{"formula": "Ir4CoCu4Al7 intermetallic", "sg": "Cmm2, No. 35", "xc": "PBE", "remark": "doubtful: it includes the strain energy of another functional's geometry", "formation enthalpy [eV per atom]": -0.49}
{"formula": "Ru4Ge3Si", "sg": "R3, No. 146", "xc": "r2SCAN", "formation enthalpy [eV per atom]": -0.36}